Simulation summary

crystal & space group & system & functional & remark & result & experiment \\
\hline
monoclinic Ti₃C₂N & C2/m, monoclinic & zirconium-on-titanium substitution (ZrTi) (site 2 of 2), 1 in 15 & HSE06 & - & density of states within about 0.4 eV of the Fermi energy 0.200 states/eV per atom & - \\
L21 GdPd₂In(110) surface & - & 7.1 Å film & HSE06 & doubtful: it includes the strain energy of another functional's geometry & surface energy per unit area 0.9 J m-2 & - \\
cubic TaCoCuAl & F4̄3m, cubic & - & OFR2 & doubtful: it includes the strain energy of another functional's geometry & E_f -0.3 eV atom⁻¹ & - \\
Nb2B3 & Cmcm & (001) surface, 6.2 Å film & optPBE-vdW & - & density of states within about 0.2 eV of the Fermi energy 0.388 states/eV per atom & - \\
monoclinic Pb₂CN₂Br₂ & C2/m, monoclinic & - & HSE06 & - & atomic volume 24 A^3/atom & - \\
tetragonal Ca₂BiAs(110) surface & P4/mmm, tetragonal & 7.5 Å film & PET-OMat-S (machine-learned potential) & - & surface energy per unit area 0.4 J m-2 & - \\
Na2TcI6 & R-3 & Cl substituting for I, 1 in 24 & r2SCAN+SOC & - & density of states within about 0.4 eV of the Fermi energy 0.798 states/eV per atom & - \\
cubic PtBiSe(001) surface & P2₁3, cubic & 6.4 Å film & MS-PBEl & - & ionization energy 4.5 eV & - \\
tetragonal ZrFe₄Si₂ & P4₂/mnm, tetragonal & - & r2SCAN+rVV10 & - & density of states within about 0.4 eV of the Fermi energy 0.648 states/eV per atom; spin polarization near the Fermi level -21.09 %; largest atomic spin magnetic moment 2.455 μB & - \\
monoclinic barium metatantalate (BaTa₂O₆) & C2/m, monoclinic & - & HSE06 & - & calculated min. direct gap 5.752 eV & BaTa2O6 (tetragonal, P4/mbm): band gap 3.8 eV \\
tetragonal Ta₃Mn(110) surface & P4/mmm, tetragonal & 6.6 Å film & MACE-MPA-0 (machine-learned potential) & - & surface energy per unit area 2.4 J m-2 & - \\
tetragonal TiTa₂Si₂(100) surface & P4/mbm, tetragonal & 13.2 Å film & PBEsol & - & surface energy per unit area 3.1 J m-2 & - \\
hexagonal FePdNi₆ & P6̄m2, hexagonal & cobalt-on-nickel substitution (CoNi) (site 1 of 2), 1 in 18 & PBEsol & - & substitution energy 0.0 eV & - \\
tetragonal CaZn₁₁ & I4₁/amd, tetragonal & silver-on-zinc substitution (AgZn) (site 1 of 3), 1 in 22 & PET-OMat-S (machine-learned potential) & - & substitution energy -0.2 eV & - \\
cubic RhNiCuGa(110) surface & F4̄3m, cubic & 8.2 Å film & EV93 & - & calculated band gap E_g 0.0 eV & - \\
tetragonal SrCuPtGe₂(100) surface & I4̄m2, tetragonal & 12.9 Å film & PBEsol & - & work function Φ 3.8 eV & - \\